Simulation summary

Crystal & Space group & Case & Method & Remark & E_f [eV] \\
\hline
MgZn2O3 & R3 & point defect V_{O}^{0} (site 4 of 4), 24-atom supercell, elemental reference states & MACE-MPA-0+D3(BJ) (machine-learned potential) & - & 4.39 \\
Mo2S3Te & P3m1 & point defect V_{Te}^{0}, 24-atom supercell, elemental reference states & r2SCAN+rVV10 & - & 1.56 \\
HfTiMo2Si4 & Pm & point defect Hf_{Ti}^{0}, 32-atom supercell, elemental reference states & DFT (PBEsol) & doubtful: the cells may differ in a second way, such as a distortion that only some of them made, so their differences needn't come from the stated change & 0.07 \\
SnSi7 & P-43m & neutral Si-on-Sn antisite, 32-atom cell, Si-rich & r2SCAN meta-GGA & - & 0.03 \\
Zr2CSe & R-3m & point defect V_{C}^{0}, 28-atom supercell, elemental reference states & PET-OMat-S (machine-learned potential) & - & 2.77 \\
Hf2CN & R-3m & point defect V_{Hf}^{0}, 52-atom supercell, elemental reference states & r2SCAN meta-GGA & doubtful: it includes the strain energy of another functional's geometry & 4.77 \\
ZrTiCSe & R3m & point defect Zr_{i}^{0}, 28-atom supercell, elemental reference states & RPBE & doubtful: it includes the strain energy of another functional's geometry & 8.05 \\
Si3C & P3m1 & point defect C_{i}^{0}, supercell size: 36 atoms, chemical potential limit: Si-rich & DFT (PBEsol) & - & 1.03 \\
GeSi3O8 & C2 & point defect Ge_{Si}^{0} (site 2 of 2), 24-atom supercell, elemental reference states & DFT-LDA & - & 3.63 \\
Hf3TaTi4Si8 & Pm & point defect Ta_{i}^{0}, 32-atom supercell, elemental reference states & LAK & doubtful: it includes the strain energy of another functional's geometry & 6.59 \\
spinel FeCr2S4 & - & point defect S_{i}^{0}, 28-atom supercell, elemental reference states & r2SCAN meta-GGA & - & 1.95 \\
TaMoS4 & P-6m2 & point defect V_{Mo}^{0}, 24-atom supercell, elemental reference states & PET-OMat-S (machine-learned potential) & doubtful: it includes the strain energy of another functional's geometry & 6.41 \\
HfS2 & - & point defect V_{Hf}^{0} in a sheet, supercell size: 36 atoms, chemical potential limit: Hf-rich & DFT (PBE) & - & 9.28 \\
Ga2Al2As3Sb & R3m & point defect Al_{Ga}^{0} (next to 4 As), 32-atom supercell, elemental reference states & DFT (PBEsol) & doubtful: it includes the strain energy of another functional's geometry & -0.27 \\
YHf2Zr & Pmm2 & neutral Hf vacancy (next to 6 Hf, 2 Y and 4 Zr), 32-atom cell, from the pure elements & r2SCAN meta-GGA & - & 2.86 \\
InGa2Se3 & P3m1 & point defect V_{Ga}^{0} (site 1 of 4), 36-atom supercell, elemental reference states & r2SCAN+D3(BJ) & doubtful: it includes the strain energy of another functional's geometry & 3.07 \\
TaNbTe4 & P-6m2 & point defect V_{Te}^{0} (next to 3 Nb), 24-atom supercell, elemental reference states & PBE+D3(BJ) & - & 2.40 \\
K4I3Cl & Pm-3m & point defect V_{K}^{0} (next to 2 Cl and 4 I), 32-atom supercell, elemental reference states & SevenNet-0 (machine-learned potential) & - & 2.30 \\
Y2ScAlO6 & R-3 & point defect V_{Y}^{0}, 40-atom supercell, elemental reference states & DFT (PBEsol) & - & 12.30 \\
LiAgTa2O6 & R3 & point defect V_{Ta}^{0} (site 2 of 2), 40-atom supercell, elemental reference states & SevenNet-0 (machine-learned potential) & - & 12.50 \\
defect chalcopyrite CdGa2Se4 & - & point defect V_{Ga}^{0} (site 1 of 2), 35-atom supercell, elemental reference states & SevenNet-l3i5 (machine-learned potential) & - & 2.92 \\
Ti2PtAu & P4/mmm & point defect Pt_{Ti}^{0}, 32-atom supercell, elemental reference states & PET-OMat-S (machine-learned potential) & - & -0.02 \\
GaAlB2N4 & P3m1 & point defect V_{N}^{0} (next to 4 B), 32-atom supercell, elemental reference states & DFT-LDA & - & 6.25 \\
In2AlN3 & Cmc2_1 & point defect V_{N}^{0} (next to 2 Al and 2 In), 24-atom supercell, elemental reference states & revPBE+D3(BJ) & doubtful: it includes the strain energy of another functional's geometry & 3.46 \\
wurtzite BeTe & - & point defect V_{Be}^{0}, supercell size: 48 atoms, chemical potential limit: Be-rich & AM05 & doubtful: it includes the strain energy of another functional's geometry & 2.04 \\
LaIrIn5 & P4/mmm & point defect V_{La}^{0}, 28-atom supercell, elemental reference states & optB88-vdW & - & 2.81 \\
AlBN2 & P3m1 & point defect V_{N}^{0} (next to 1 B), referenced to the elemental phases, 36 atoms per supercell, biaxial ε_∥ = -1% in (0001) & DFT (PBE) & doubtful: it includes the strain energy of another functional's geometry & 4.25 \\
GaAlS3 & C2/m & point defect Ga_{Al}^{0}, 30-atom supercell, elemental reference states & PBEsol+D3 & doubtful: it includes the strain energy of another functional's geometry & 1.24 \\
In6N5P & P3m1 & neutral N vacancy (site 3 of 5), 36-atom cell, from the pure elements & MACE-MPA-0 (machine-learned potential) & - & 0.78 \\
Ga2PSb & R3m & neutral Ga vacancy (next to 3 P and 1 Sb), 32-atom cell, from the pure elements & MACE-MPA-0 (machine-learned potential) & - & 1.75 \\
YSc2N3 & P-3m1 & point defect V_{N}^{0} (next to 6 Sc), 24-atom supercell, elemental reference states & DFT (PBE) & doubtful: it includes the strain energy of another functional's geometry & 3.38 \\
SrPtSi & P2_13 & point defect V_{Sr}^{0}, 24-atom supercell, elemental reference states & WC & doubtful: it includes the strain energy of another functional's geometry & 3.87 \\